amorphous InGaZnO4 of low density (5.53 g/cm³), Ga atom (bonded to 4 O at 1.80 to 1.87 Å), defect-free, quenched sample 4 / HSE06 on r2SCAN geometries (remark: such values missed their lab check; a learned potential made the glass; the sign means little, as η is near 1) / ⁷¹Ga quadrupole coupling constant (C_Q) -18.3 MHz